DFT-HSE06 run on (100)-oriented tetragonal MgLaPd2Al surface (P4/nmm, tetragonal), 8.5 Å slab finished: DOS within ~0.2 eV of E_F = 0.495 states/eV per atom